Computed values

Task: estimate the HSE06 hybrid DFT result for B on C's site next to Be on Si's site in 4H-SiC in P63mc (remark: B_C–Be_Si(+3) can rearrange into a lower defect; B_C–Be_Si can rearrange into a lower defect; shallow levels aren't counted).
Answer: q_max (most positive stable charge) 3 e

Task: estimate the r2SCAN meta-GGA result for the (100) tetragonal Cr1 Ga1 Nb1 O6 surface in P42nm (outermost layer 3 O, subsurface GaCrNb).
Answer: shift of the outer O atoms toward the vacuum, relative to the slab midplane 0.08 Å

Q: What does HSE06 hybrid DFT give for H at an interstitial site (H(i)) in rhombohedral Ba2 Nd1 O6 Sb1 in R-3 (remark: 4f levels left out)?
A: The charge-state transition level (+/-) referenced to the VBM is 4.01 eV and the charge-state transition level (+/-) under the CBM is 1.72 eV.

Q: What does r2SCAN with HSE06 band edges give for a N-on-O substitution (N(O)) in orthorhombic Ca5 Ga6 O14 in Cmc21 (8b site (0.13, 0.12, 0.38)) (remark: further charges may be stable)?
A: The no-phonon line energy for hole trapping by the defect in charge state -1 is 2.57 eV, the relaxation energy for hole capture in charge state -1 is 1.10 eV, the ⟨ħω⟩ (h⁺ capture, initial q = -1) is 50 meV, the lower bound on the Huang–Rhys factor S for hole capture in charge state -1 is 22.1, the classical activation energy for non-radiative capture of a hole by the defect with charge -1 is 0.49 eV and the peak photon energy emitted if hole capture by the -1 charge state is radiative is 1.47 eV.